- Pt3 Se5 Te1 (No. 8), neutral Te-on-Se antisite defect (TeSe) (site 3 of 5), 27-atom supercell: PBE+D3(BJ) electronic DOS in a window of about ±0.4 eV centered on the Fermi energy 0.301 states/eV per atom